Computed values

formula; symmetry; case; functional; result
Ag3Sn2Sb; P4/mmm; -; r2SCAN; volume 22 A^3/atom
xenon difluoride; I4/mmm; +1.5% uniaxial strain parallel to [001]; HSE06+D3; average electron effective mass 1.55 m₀
FeCo10Ni; Pmm2; at 5 GPa; EAM (force field); volume 11 A^3/atom
Zr2N2Te; Immm; -; HSE06; volume 19 A^3/atom